Computed values

crystal, case, functional, remark, result
gaseous HfF3⁺, "singlet, cation of: hafnium trifluoride", ωB97X-D3(BJ), -, Hirshfeld charge on the Hf atom 1.54 e; Hirshfeld charge on each F atom -0.18 e
gas-phase dissociation Rh(allyl)2 → Rh(allyl) + allyl, -, PBE0-D3(BJ)//ωB97X-D3(BJ), not checked against measurements, bond dissociation energy at 0 K 2.54 eV